DFT results

Compound & Space group & System & Functional & Result & lab value \\
\hline
BaLi$_2$HfSe$_3$S & Cm, #8 & - & r2SCAN & bulk modulus 34 GPa & - \\
Na3WO3F3 & R3 & +2.4% uniaxial strain along [0001] & r2SCAN & lattice constant a 5.560 Å; lattice constant c 14.95 Å; density 4.453 g/cm³; mean distance to the nearest neighbour 2.029 Å; shortest distance from W to its first shell of neighbours 1.771 Å; longest distance from W to its first shell of neighbours 1.771 Å & - \\
NiAgCu$_3$ & Imm2, #44 & ε$_{biax}$ = +3% in the (001) plane & EAM (force field) & volume 13.4 Å³ per atom & - \\
Ir$_5$RhSi$_4$ & C2/m, #12 & - & MS-PBEl & density of states within about 0.2 eV of the Fermi level 0.217 states/eV per atom & - \\
Ti$_3$Ru$_4$Pt & Pmmm, #47 & - & PBEsol & volume 14.2 Å³ per atom & - \\
BaCu$_4$Sb$_2$ & Cmmm, #65 & - & PBEsol & density of states within about 0.2 eV of the Fermi level 0.378 states/eV per atom & - \\
ZnSe (zinc(II) selenide) & P3m1, #156 & ε$_{biax}$ = +1% in the (0001) plane & r2SCANh & calculated band gap 2.41 eV & unstrained ZnSe (F-43m): band gap = 2.67 eV (300 K, direct) \\
BaGa2O4 & P21 & - & r2SCAN & formation energy -2.45 eV per atom & - \\